Calculated properties

Calculations on interstitial C in monoclinic HfO2 (P21/c) (in the lowest form on its migration path) with HSE06 (remark: a rival form or path lies close; not checked against measurements) yield a lowest eigenvalue of the elastic dipole tensor in charge state -2, with the Fermi level at the VBM (positive for lattice expansion) of 6.4 eV, a middle principal elastic dipole moment at charge -2, Fermi level at VBM (sign convention: positive expands the crystal) of 11.1 eV and an elastic dipole tensor, max. principal value (q = -2, EF at VBM, > 0 for expansion) of 19.6 eV.
With optB88-vdW//rev-vdW-DF2, we obtain for CHCHCHCHCHO adsorbed on Mo(110) (remark: the same calculation in rev-vdW-DF2 missed its lab check) a formation energy relative to CH₄(g), H₂O(g) and H₂(g) of 2.96 eV.